Calculated properties

amorphous In-Ga-Zn-O (In:Ga:Zn = 3:1:1), O atom (bonded to 2 In, 1 Ga and 1 Zn; 2.64 Å from the defect) at an O vacancy holding two H (charge +2; as one H on metal and a hydroxyl; the missing O was bonded to 3 In and 1 Ga; nearest metals Ga at 1.7 Å, In at 2.3 Å, In at 2.6 Å, In at 2.9 Å and In at 3.3 Å) by r2SCAN meta-GGA (remark: such values missed their lab check; a learned potential made the glass) -> C_Q(¹⁷O) 1.26 MHz, asymmetry parameter η of the electric field gradient tensor 0.82
gas-phase MnCl(CO)2 fragmenting into Mn(CO)2 and atomic chlorine by B2GP-PLYP-D3(BJ)//ωB97X-D3(BJ) (remark: not checked against measurements; spin-contaminated) -> bond dissociation energy D_0 3.86 eV
WBr5 + Si2H6 → W(SiH3)Br4 + SiH3Br (silylation, gas phase) by ωB97X-D3(BJ) -> internuclear separation of the reacting W–Br bond in the first reactant 2.39 Å, Mayer bond order of the reacting W-Br bond in the first reactant 1.20, W partial charge in the first reactant (Hirshfeld scheme) 0.39 e, silicon-silicon internuclear separation in the reacting bond of the second reactant 2.33 Å, MBO of the reacting Si–Si bond in reactant 2 0.95, partial atomic charge (Hirshfeld) on the reacting silicon of the second reactant 0.2 e
the gas-phase ion-pair formation e⁻ + POI → PI⁺ + O⁻ + e⁻ by B2GP-PLYP-D3(BJ)//ωB97X-D3(BJ) (remark: not checked against measurements) -> thermochemical threshold at 0 K 13.40 eV
HfI4 on the 0.5 ML threefold-O (2×1) precovered Mo(110) surface, undissociated, 0.89 molecules/nm² by rev-vdW-DF2 -> d_min(Hf_ads-O_surf) 2.02 Å
bare Si(100), with buckled dimers (p(2×2)), band of the antisymmetric C-H stretch of CH2 bonded to C and N (the lower in wavenumber of 2 such; one mode per cell) at the reacting site after the step Hf(NEtMe)4 → Hf(NEtMe)3* + NEtMe*, 1.2 nm² cell by DFT (PBEsol) (remark: not checked against measurements; the product may have lower forms) -> IR intensity per cell with the field normal to the surface 18 km/mol
Mo_6 cluster on uncovered β-Si3N4(0001), most stable configuration found, no reaction with the surface by r2SCAN+rVV10 (remark: this method missed its lab check; an atom lies within the surface; the surface is metastable, as it has a lower form; the flat form isn't level) -> energy cost of splitting off one atom as an isolated adatom -0.32 eV
Ru monomer on W(110) with a quarter of the first-layer atoms replaced by Ag by DFT (PBEsol) (remark: not checked against measurements; the added element's arrangement is assumed) -> surface migration energy by the hopping mechanism, easiest direction 2.123 eV, energy barrier for the exchange mechanism with a surface atom 1.625 eV
Si(001)-2x1:H containing one C atom in the subsurface position right below the reaction site, reaction Si3H8(g) + H* → SiH3* + Si2H6(g) (exchange with a surface group; the molecule's Si atom gives one of its own H atoms to the leaving group, and takes the surface's) at a surface Si atom, A = 2.36 nm² per surface cell by HSE06-D3(BJ)//r2SCAN+rVV10 (remark: not checked against measurements; a lower path may exist; the saddle covers only part of the step) -> activation energy from the adsorbed state 1.92 eV, energy of the transition state above the separated reactants 1.28 eV, reverse reaction barrier relative to the adsorbed product state 1.86 eV, Ea,overall incl. desorption (largest energy increase from any state to a later one) 1.92 eV
gaseous Si(CF3)Cl3⁻, doublet, anion of: trichloro(trifluoromethyl)silane by ωB97X-D3(BJ) -> energy of zero-point vibrations 0.499 eV, lowest harmonic vibrational wavenumber 46 cm-1, highest harmonic vibrational frequency 1213 cm-1
alpha-Al2O3 (#167), substitutional Fe impurity at the Al site (Fe_Al) by r2SCAN meta-GGA -> on-site magnetic moment of Fe in the +1 charge state, integrated over the PAW sphere 1.84 Bohr magnetons, on-site magnetic moment of Fe in the 0 charge state, integrated over the PAW sphere 4.12 Bohr magnetons, on-site magnetic moment of Fe in the -1 charge state, integrated over the PAW sphere 3.59 Bohr magnetons, on-site magnetic moment of Fe in the -2 charge state, integrated over the PAW sphere 2.78 Bohr magnetons
gas-phase dissociation HfCl4(thf) → HfCl3(thf) + Cl, thf: tetrahydrofuran by ωB97M-V//ωB97X-D3(BJ) (remark: not checked against measurements) -> bond dissociation energy D_0 5.18 eV